formula & space group & experiment & functional & result \\
\hline
hexagonal NaCuS & No. 194 & - & r²SCAN+rVV10 & ρ$_{calc}$ 3.79 g cm⁻³; signed distance to the hull of all other phases (positive above) 16 meV per atom; cohesive energy per atom 3.57 eV atom⁻¹ \\
CaPdAs & P-6m2 & - & r²SCAN & ρ$_{calc}$ 5.78 g cm⁻³; signed distance to the hull of all other phases (positive above) -36 meV per atom; cohesive energy per atom 4.08 eV atom⁻¹; Fermi-level density of states 0.42 per eV per atom \\
monoclinic BiInS$_{2}$Cl$_{2}$ & No. 11 & - & optB86b-vdW & ρ$_{calc}$ 4.99 g cm⁻³; signed distance to the hull of all other phases (positive above) 25 meV per atom \\
orthorhombic SrLa$_{2}$Ti$_{3}$O$_{10}$ & No. 63 & - & r²SCAN & ρ$_{calc}$ 5.40 g cm⁻³; signed distance to the hull of all other phases (positive above) 15 meV per atom; cohesive energy per atom 6.82 eV atom⁻¹ \\
Sc(SCN)S & Pmmn & - & r²SCAN+rVV10 & ρ$_{calc}$ 2.00 g cm⁻³; cohesive energy per atom 5.51 eV atom⁻¹ \\
tetragonal lithium zinc thiophosphate & No. 82 & - & r²SCAN+rVV10 & ρ$_{calc}$ 2.63 g cm⁻³; signed distance to the hull of all other phases (positive above) -2 meV per atom; cohesive energy per atom 3.52 eV atom⁻¹ \\
orthorhombic Sr$_{2}$BiVO$_{6}$ & No. 36 & - & r²SCAN & ρ$_{calc}$ 5.33 g cm⁻³; cohesive energy per atom 5.42 eV atom⁻¹ \\
rhombohedral potassium stannate trihydrate & No. 148 & density = 3.2 g/cm³ (trigonal) & r²SCAN+rVV10 & ρ$_{calc}$ 3.26 g cm⁻³; signed distance to the hull of all other phases (positive above) -35 meV per atom; cohesive energy per atom 3.92 eV atom⁻¹ \\
Li2CaTiO4 & Pmn21 & - & r²SCAN & ρ$_{calc}$ 2.92 g cm⁻³; signed distance to the hull of all other phases (positive above) 31 meV per atom; cohesive energy per atom 5.59 eV atom⁻¹ \\
triclinic Li$_{2}$Si$_{6}$O$_{13}$ & No. 2 & - & r²SCAN+rVV10 & ρ$_{calc}$ 2.30 g cm⁻³; cohesive energy per atom 6.23 eV atom⁻¹ \\
tetragonal CaHo$_{3}$Ni$_{4}$B$_{16}$ & No. 107 & - & GGA-PBEsol & ρ$_{calc}$ 6.66 g cm⁻³; Fermi-level density of states 0.18 per eV per atom \\
trigonal Ti$_{2}$BC & No. 164 & - & r²SCAN & ρ$_{calc}$ 4.60 g cm⁻³; signed distance to the hull of all other phases (positive above) 47 meV per atom; cohesive energy per atom 6.73 eV atom⁻¹; Fermi-level density of states 0.46 per eV per atom \\
Li4OsH6 & R-3c & - & r²SCAN+rVV10 & ρ$_{calc}$ 3.90 g cm⁻³; signed distance to the hull of all other phases (positive above) -49 meV per atom; cohesive energy per atom 3.11 eV atom⁻¹ \\
monoclinic CdZnGe$_{2}$O$_{6}$ & No. 15 & - & r²SCAN & ρ$_{calc}$ 5.84 g cm⁻³; signed distance to the hull of all other phases (positive above) 13 meV per atom; cohesive energy per atom 4.43 eV atom⁻¹ \\
monoclinic Li$_{2}$NbOCl$_{4}$ & No. 12 & - & r²SCAN+rVV10 & ρ$_{calc}$ 2.91 g cm⁻³; signed distance to the hull of all other phases (positive above) 43 meV per atom; cohesive energy per atom 4.35 eV atom⁻¹ \\
KInAl2O4 & P213 & - & r²SCAN & ρ$_{calc}$ 3.71 g cm⁻³; cohesive energy per atom 5.22 eV atom⁻¹ \\